Computed values

PBE+D3(BJ) gives hexagonal MoSeTe (space group P6_3mc, No. 186) (+1% biaxial strain in the (0001) plane, other dimensions held) a strain energy of 2.375 meV per atom and an avg. in-plane stress (+ = tension) of 1.853 GPa.

MACE-MPA-0 (machine-learned potential) gives an isolated sheet of AsSbSeTe2 (+1.5% biaxial strain in its plane) a strain energy of 2.972 meV per atom and a mean in-plane 2D stress (positive = tensile) of 1.041 N/m.

PBEsol predicts that hexagonal tungsten silicide (+2% biaxial strain in the (11-20) plane) has a strain energy of 16.57 meV per atom and an avg. in-plane stress (+ = tension) of 9.662 GPa.

PBE predicts that trigonal Cs2PtC2 (space group P-3m1, No. 164) (-1.5% biaxial strain in the (10-10) plane) has a strain energy of 6.556 meV per atom and an avg. in-plane stress (+ = tension) of -2.278 GPa.

PBE predicts that rhombohedral LaAlO3 (space group R-3c) (+2% biaxial strain in the (0001) plane, other dimensions held) has a strain energy of 11.81 meV per atom and an avg. in-plane stress (+ = tension) of 8.190 GPa.

MACE-MPA-0 (machine-learned potential) predicts that trigonal HfTiSn2O8 (space group P3m1, No. 156) (+1.5% uniaxial strain along [0001], other dimensions held) has a strain energy of 2.080 meV per atom and a uniaxial stress (tension positive) of 1.532 GPa.

PBE+D3(BJ) predicts that hexagonal tungsten(IV) sulfide (space group P6_3/mmc, No. 194) (-1% uniaxial strain along [11-20]) has a strain energy of 1.346 meV per atom and a uniaxial stress (tension positive) of -2.505 GPa.

PBE predicts that Ru3MnO8 (space group C2/m) (+3% biaxial strain in the (001) plane, other dimensions held) (remark: doubtful) has a strain energy of 29.81 meV per atom.

r2SCAN gives orthorhombic Ti2VWSi8 (space group C222, No. 21) (-3% biaxial strain in the (001) plane) (remark: doubtful) a strain energy of 35.55 meV per atom.

MACE-MPA-0 (machine-learned potential) gives monoclinic ordered Ge0.25Si0.75O2 (space group C2, No. 5) (-0.8% uniaxial strain along [010]) a strain energy of 0.148 meV per atom and a uniaxial stress (tension positive) of -0.379 GPa.

PET-OMat-S (machine-learned potential) gives δ-TaNi3 (-1.2% uniaxial strain along [010]) a strain energy of 1.817 meV per atom and a uniaxial stress (tension positive) of -3.959 GPa.

PBE predicts that tetragonal ordered Hf0.5Zr0.5O2 (space group P-4m2, No. 115) (+1.12% shear strain between [110] and [001]) has a strain energy of -0.001 meV per atom and a shear stress of 0.009 GPa.

PBEsol predicts that tetragonal ordered Sn0.5Ge0.5 (space group I-4m2, No. 119) (+3.6% uniaxial strain along [110], other dimensions held) (remark: doubtful) has a strain energy of 10.73 meV per atom.

PBE gives cubic elemental silicon (space group Ia-3, No. 206) (+1% biaxial strain in the (001) plane) a strain energy of 2.196 meV per atom and an avg. in-plane stress (+ = tension) of 1.871 GPa.

PBEsol gives an isolated sheet of ZrSnS4 (+0.8% uniaxial strain in its plane, at right angles to a shortest lattice vector) a strain energy of 0.291 meV per atom and a 2D uniaxial stress σ (positive in tension) of 0.443 N/m.

PET-OMat-S (machine-learned potential) predicts that monoclinic ordered PtGe0.25Si0.75 (space group Pm, No. 6) (-2.4% uniaxial strain along [100]) has a strain energy of 3.023 meV per atom and a uniaxial stress (tension positive) of -2.567 GPa.